NbTaSe (P4mm, no. 99), fixed TaNbS cell by r²SCAN+D3(BJ) → density of states within about 0.2 eV of the Fermi level 0.441 states/eV per atom